First-principles data

When Th4Co3Sb8 (P-42m) (gap: HSE06, wavelength: 193, period: 100, width: 30, height: 150) is calculated with r²SCAN+rVV10, with independent particles, the film's refractive index n at 193 nm is 1.60 and the film's extinction coefficient k at 193 nm is 2.20.
When Cd$_{2}$Co$_{3}$O$_{8}$ (No. 12) (gap: own, wavelength: 193, period: 100, width: 30, height: 150) is calculated with r²SCAN, with independent particles, the film's refractive index n at 193 nm is 1.37 and the film's extinction coefficient k at 193 nm is 1.41.
When WRe$_{3}$ (No. 187) (gap: HSE06, wavelength: 193, period: 100, width: 30, height: 150) is calculated with r²SCAN, with independent particles, the film's refractive index n at 193 nm is 1.54 and the film's extinction coefficient k at 193 nm is 3.14.
We ran r²SCAN+rVV10 with the gap of HSE06, with independent particles on Li$_{2}$PbGeS$_{4}$ (No. 121) (gap: HSE06, wavelength: 193, period: 100, width: 30, height: 225) and found that its film's refractive index n at 193 nm is 2.32 and its film's extinction coefficient k at 193 nm is 1.36.